Calculated properties

crystal & symmetry & case & functional & remark & result \\
\hline
beta-gallium sesquioxide & C2/m, monoclinic & S-vacancy pair (SO–VO), O sites: CN = 3 to Ga, d_avg = 1.91 Å, and CN = 3 to Ga, d_avg = 1.91 Å, M = 0 μB (q = +2), 1 μB (q = +1), metastable at q = +2 & r2SCAN meta-GGA & one charge is never the lowest (negative U); from an extrapolated curve; such values missed their lab check & energy released on relaxing charge state +1 from the equilibrium geometry of charge state +2 to its own 1.71 eV \\
CuAu-I ordered InGaAs2 & P-4m2 & Ru on Ga's site, net spin 0 μB at charge +1 and 1 μB at charge 0 & DD-r2SCAN & such values missed their lab check & energy released on relaxing charge state +1 from the equilibrium geometry of charge state 0 to its own 0.18 eV; SHR in charge state +1, from the geometry of charge state 0 14; effective vibrational quantum ħΩ at charge +1 along the generalized coordinate Q between charge states +1 and 0 12 meV; energy released on relaxing charge state 0 from the equilibrium geometry of charge state +1 to its own 0.17 eV; SHR in charge state 0, from the geometry of charge state +1 13; effective vibrational quantum ħΩ at charge 0 along the generalized coordinate Q between charge states +1 and 0 12 meV \\
cubic Y2O3 & Ia-3 & vanadium (V, which isn't a vacancy) on Y's site, on the Y site with 6 O neighbours at a mean 2.28 Å, net spin 2 μB at charge 0 and 3 μB at charge -1 & HISS & such values missed their lab check & energy released on relaxing charge state 0 from the equilibrium geometry of charge state -1 to its own 1.43 eV; SHR in charge state 0, from the geometry of charge state -1 24; effective vibrational quantum ħΩ at charge 0 along the generalized coordinate Q between charge states 0 and -1 56 meV; energy released on relaxing charge state -1 from the equilibrium geometry of charge state 0 to its own 1.39 eV; SHR in charge state -1, from the geometry of charge state 0 26; effective vibrational quantum ħΩ at charge -1 along the generalized coordinate Q between charge states 0 and -1 49 meV \\
wurtzite zinc monoxide & P6₃mc, hexagonal & N-H pair (N_O–Hᵢ), M_tot = 1 μ_B at q = +3, M_tot = 0 μ_B at q = +2 & HISS & one charge is never the lowest (negative U); the pair isn't bound at some charges; such values missed their lab check & energy released on relaxing charge state +3 from the equilibrium geometry of charge state +2 to its own 1.31 eV; SHR in charge state +3, from the geometry of charge state +2 37; effective vibrational quantum ħΩ at charge +3 along the generalized coordinate Q between charge states +3 and +2 32 meV; energy released on relaxing charge state +2 from the equilibrium geometry of charge state +3 to its own 1.48 eV; SHR in charge state +2, from the geometry of charge state +3 41; effective vibrational quantum ħΩ at charge +2 along the generalized coordinate Q between charge states +3 and +2 34 meV \\
β-Si3N4 & P63/m & Ge on Si's site next to Hf on Si's site, net spin 0 μB at charge 0 and 1 μB at charge -1 & HISS & one charge is never the lowest (negative U); the pair isn't bound at some charges; such values missed their lab check & energy released on relaxing charge state 0 from the equilibrium geometry of charge state -1 to its own 1.14 eV; SHR in charge state 0, from the geometry of charge state -1 27; effective vibrational quantum ħΩ at charge 0 along the generalized coordinate Q between charge states 0 and -1 37 meV; energy released on relaxing charge state -1 from the equilibrium geometry of charge state 0 to its own 0.92 eV; SHR in charge state -1, from the geometry of charge state 0 22; effective vibrational quantum ħΩ at charge -1 along the generalized coordinate Q between charge states 0 and -1 34 meV \\
zinc-blende GaAs & F-43m & F on As's site, net spin 0 μB at charge +2 and 1 μB at charge +1 & DD-r2SCAN & one charge is never the lowest (negative U); such values missed their lab check & energy released on relaxing charge state +2 from the equilibrium geometry of charge state +1 to its own 0.55 eV; SHR in charge state +2, from the geometry of charge state +1 40; effective vibrational quantum ħΩ at charge +2 along the generalized coordinate Q between charge states +2 and +1 13 meV; energy released on relaxing charge state +1 from the equilibrium geometry of charge state +2 to its own 0.37 eV; SHR in charge state +1, from the geometry of charge state +2 27; effective vibrational quantum ħΩ at charge +1 along the generalized coordinate Q between charge states +2 and +1 13 meV \\
tetragonal strontium titanium trioxide & - & Ru atom occupying a Ti lattice site (RuTi), M_tot = 1 μ_B at q = -1, M_tot = 0 μ_B at q = -2 & HSE06 hybrid DFT & depends on the cell's size; may include a distortion of the host itself; such values missed their lab check & energy released on relaxing charge state -1 from the equilibrium geometry of charge state -2 to its own 0.64 eV; SHR in charge state -1, from the geometry of charge state -2 12; effective vibrational quantum ħΩ at charge -1 along the generalized coordinate Q between charge states -1 and -2 37 meV; energy released on relaxing charge state -2 from the equilibrium geometry of charge state -1 to its own 0.63 eV; SHR in charge state -2, from the geometry of charge state -1 12; effective vibrational quantum ħΩ at charge -2 along the generalized coordinate Q between charge states -1 and -2 37 meV \\
HfSiO4 & I41/amd & Ni on Hf's site, net spin 3 μB at charge -1 and 2 μB at charge -2 & DD-r2SCAN & such values missed their lab check & energy released on relaxing charge state -1 from the equilibrium geometry of charge state -2 to its own 0.90 eV; SHR in charge state -1, from the geometry of charge state -2 16; effective vibrational quantum ħΩ at charge -1 along the generalized coordinate Q between charge states -1 and -2 47 meV; energy released on relaxing charge state -2 from the equilibrium geometry of charge state -1 to its own 0.93 eV; SHR in charge state -2, from the geometry of charge state -1 16; effective vibrational quantum ħΩ at charge -2 along the generalized coordinate Q between charge states -1 and -2 47 meV \\
indium gallium zinc oxide & P2/m, monoclinic & Si-vacancy pair (SiGa–VGa), ordered cation arrangement, net magnetization 1 μB (q = +1), 0 μB (q = 0) & HISS & one charge is never the lowest (negative U); such values missed their lab check & energy released on relaxing charge state +1 from the equilibrium geometry of charge state 0 to its own 1.58 eV; SHR in charge state +1, from the geometry of charge state 0 45; effective vibrational quantum ħΩ at charge +1 along the generalized coordinate Q between charge states +1 and 0 32 meV; energy released on relaxing charge state 0 from the equilibrium geometry of charge state +1 to its own 1.69 eV; SHR in charge state 0, from the geometry of charge state +1 46; effective vibrational quantum ħΩ at charge 0 along the generalized coordinate Q between charge states +1 and 0 34 meV \\
sapphire (aluminum(III) oxide) & - & C-vacancy pair (CAl–VO), M_tot = 1 μ_B at q = 0, M_tot = 2 μ_B at q = -1 & DD-r2SCAN & it has rearranged away from the named sites; one charge is never the lowest (negative U); the same atoms are lower as another defect; such values missed their lab check & energy released on relaxing charge state 0 from the equilibrium geometry of charge state -1 to its own 2.12 eV; energy released on relaxing charge state -1 from the equilibrium geometry of charge state 0 to its own 4.14 eV \\
4H-carborundum & P6₃mc, hexagonal & Sc-vacancy pair (ScSi–VSi), kk configuration on Si sites, total magnetic moment 1 μ_B for q = 0 and 2 μ_B for q = -1 & r2SCAN meta-GGA & the same atoms are lower as another defect; the spin is unsure; may be a broken-symmetry spin state; such values missed their lab check & energy released on relaxing charge state 0 from the equilibrium geometry of charge state -1 to its own 0.41 eV; SHR in charge state 0, from the geometry of charge state -1 6.1; effective vibrational quantum ħΩ at charge 0 along the generalized coordinate Q between charge states 0 and -1 59 meV; energy released on relaxing charge state -1 from the equilibrium geometry of charge state 0 to its own 0.35 eV; SHR in charge state -1, from the geometry of charge state 0 6.0; effective vibrational quantum ħΩ at charge -1 along the generalized coordinate Q between charge states 0 and -1 49 meV \\
C-type scandium sesquioxide & - & Zr atom occupying a Sc lattice site (ZrSc), at the Sc site with 6 O neighbors (average distance 2.12 Å), spin moment 0 μB in the +1 charge state and 1 μB in the 0 charge state & r2SCAN meta-GGA & one charge is never the lowest (negative U); from an extrapolated curve; such values missed their lab check & energy released on relaxing charge state 0 from the equilibrium geometry of charge state +1 to its own 1.11 eV; SHR in charge state 0, from the geometry of charge state +1 26 \\
hexagonal La2O3 & P-3m1 & C on La's site, net spin 0 μB at charge -1 and 1 μB at charge -2, in a metastable form at charge -1 & HISS & it has rearranged away from the named sites; one charge is never the lowest (negative U); the same atoms are lower as another defect; from an extrapolated curve; such values missed their lab check & energy released on relaxing charge state -2 from the equilibrium geometry of charge state -1 to its own 1.32 eV; SHR in charge state -2, from the geometry of charge state -1 37 \\
wurtzite aluminium nitride & P6₃mc, hexagonal & C-vacancy pair (CN–VAl), total spin moment of 0 μB in the 0 charge state and 1 μB in the -1 charge state, with a metastable structure in the -1 charge state & HSE06 hybrid DFT & it has rearranged away from the named sites; one charge is never the lowest (negative U); the same atoms are lower as another defect; such values missed their lab check & energy released on relaxing charge state 0 from the equilibrium geometry of charge state -1 to its own 0.94 eV; SHR in charge state 0, from the geometry of charge state -1 12; effective vibrational quantum ħΩ at charge 0 along the generalized coordinate Q between charge states 0 and -1 73 meV; energy released on relaxing charge state -1 from the equilibrium geometry of charge state 0 to its own 0.89 eV; SHR in charge state -1, from the geometry of charge state 0 12; effective vibrational quantum ħΩ at charge -1 along the generalized coordinate Q between charge states 0 and -1 70 meV \\
diamond cubic elemental silicon & - & Bi-Te pair (BiSi–TeSi), M_tot = 0 μ_B at q = +3, M_tot = 1 μ_B at q = +2 & HSE06 hybrid DFT & one charge is never the lowest (negative U); the pair isn't bound at some charges; such values missed their lab check & energy released on relaxing charge state +3 from the equilibrium geometry of charge state +2 to its own 0.21 eV; SHR in charge state +3, from the geometry of charge state +2 18; effective vibrational quantum ħΩ at charge +3 along the generalized coordinate Q between charge states +3 and +2 12 meV; energy released on relaxing charge state +2 from the equilibrium geometry of charge state +3 to its own 0.12 eV; SHR in charge state +2, from the geometry of charge state +3 14; effective vibrational quantum ħΩ at charge +2 along the generalized coordinate Q between charge states +3 and +2 9 meV \\
diamond-cubic germanium & - & C-C pair (CGe–CGe), M_tot = 0 μ_B at q = 0, M_tot = 1 μ_B at q = -1 & HSE06 hybrid DFT & a lower electronic state was found; the pair isn't bound at some charges; such values missed their lab check & energy released on relaxing charge state 0 from the equilibrium geometry of charge state -1 to its own 0.74 eV \\